Q: What does DD-RSH-CAM give for interstitial Ta in Ge4SeS3 (P-1) (an ordered alloy) (remark: this charge state isn't settled)?
A: The shortest Ta–S separation, defect charge -2 is 2.50 Å.

Q: What does HSE06 hybrid DFT give for Ta_Mo in free-standing monolayer 2H-MoS₂ under 2% biaxial compressive strain (remark: such sites, shapes and spins missed their lab check)?
A: The distance from Ta to the nearest S atom, charge state q = +1 is 2.41 Å, the Bader charge of the Ta atom in charge state +1 is 1.88 e, the total spin magnetization for charge state 0 is 1 Bohr magnetons, the distance from Ta to the nearest S atom, charge state q = 0 is 2.40 Å, the Bader charge of the Ta atom in charge state 0 is 1.86 e and the total spin magnetization for charge state -1 is 0.0 Bohr magnetons.